{"formula": "PtNi₂Co₂₁", "sg": "Immm", "xc": "r2SCAN meta-GGA", "formation energy per atom [eV per atom]": -0.02}